Calculated properties

Q: What does revPBE+D3(BJ) give for Cl substituting for S in Cd2SSe in P3m1 (1 in 9)?
A: The theoretical largest gap near E_F is 0.721 eV and the theoretical energy of the lowest unoccupied state relative to the highest occupied state is 0.000 eV.